Calculated properties

* Y3ZnGa3Ge2 (space group P-62m), (10-10) surface, 12.2 Å film: DFT-LDA density of states N(E) averaged over approximately EF ± 0.2 eV 0.381 states/eV per atom
* NiTa2S6 (space group C2/m), sheet, 1 layer: BEEF-vdW density of states N(E) averaged over approximately EF ± 0.2 eV 0.161 states/eV per atom
* V3SiC (space group No. 62), (001) surface plane, film 22.2 angstroms in thickness: rev-vdW-DF2 density of states N(E) averaged over approximately EF ± 0.2 eV 0.712 states/eV per atom
* barium magnesium silicide (BaMg2Si2) (space group No. 139), (100) surface plane, film 13.8 angstroms in thickness: MVS density of states N(E) averaged over approximately EF ± 0.2 eV 0.162 states/eV per atom